First-principles data

* In5AlAs6 (R3), neutral v_As center (site 3 of 4), 48-atom cell, μi = μi(pure element): GGA-PBEsol (remark: doubtful) ΔEf 2.09 eV
* Pb7S5Se2 (R-3m), neutral v_S center (site 3 of 3), 42-atom cell, μi = μi(pure element): r²SCAN ΔEf 2.51 eV
* CaPt4Si2 (P42/mnm), neutral Si interstitial, 28-atom cell, from the pure elements: r²SCAN ΔEf 1.88 eV
* Ca2Pt3PdSi4 (C222), neutral v_Pt center (5-fold site), 30-atom cell, μi = μi(pure element): HSE (remark: doubtful: it includes the strain energy of another functional's geometry) ΔEf 3.52 eV
* Cd2Sn3ZnO6 (Cm), neutral F interstitial, 24-atom cell, from the pure elements: HSE06+D3(BJ) (remark: doubtful: it includes the strain energy of another functional's geometry) ΔEf -2.94 eV
* SrCaAg2 (Pmma), neutral Sr interstitial, 32-atom cell, from the pure elements: r²SCAN ΔEf 2.40 eV
* Ti2Ta2GeSi (P4mm), neutral Kr_i center, 24-atom cell, μi = μi(pure element): r²SCAN ΔEf 12.45 eV
* ordered Sn0.4Ge0.6 (Cm), neutral Sn_Ge center (site 2 of 6), supercell of 30 atoms, under tin-rich conditions: HSE (remark: doubtful: it includes the strain energy of another functional's geometry) ΔEf 0.27 eV
* Zr2PdNi3Al2 (P3m1), neutral v_Zr center (next to 6 Al, 7 Ni and 1 Pd), 32-atom cell, μi = μi(pure element): HSE (remark: doubtful: it includes the strain energy of another functional's geometry) ΔEf 4.65 eV
* In5GaP4Sb2 (Cm), neutral Sb_In center (site 3 of 5), 36-atom cell, μi = μi(pure element): r2SCAN+D4 (remark: doubtful: it includes the strain energy of another functional's geometry) ΔEf 2.02 eV
* Ta2VPd9 (P4/mmm), neutral Va_Pd center (site 3 of 4), 24-atom cell, μi = μi(pure element): GGA-PBEsol (remark: not the ground state) ΔEf 2.38 eV
* Al2B4N5As (Cm), neutral v_N center (site 1 of 5), 24-atom cell, μi = μi(pure element): OFR2 (remark: doubtful: it includes the strain energy of another functional's geometry) ΔEf 3.78 eV
* Zr4RhCu3 (R-3m), neutral v_Zr center (14-fold site), 32-atom cell, μi = μi(pure element): r²SCAN ΔEf 1.83 eV
* WCo4NiSi9 (R3m), neutral v_Co center (site 1 of 4), 45-atom cell, μi = μi(pure element): PET-OMat-S (machine-learned potential) ΔEf 2.19 eV
* MgBiO3 (R-3), neutral H_i center, 70-atom cell, μi = μi(pure element): SOGGA (remark: doubtful: it includes the strain energy of another functional's geometry) ΔEf -0.98 eV
* Ca3Pd2 (R-3), neutral Pd_Ca center (10-fold site), supercell of 30 atoms, under calcium-rich conditions: BEEF-vdW (remark: doubtful: it includes the strain energy of another functional's geometry) ΔEf 2.20 eV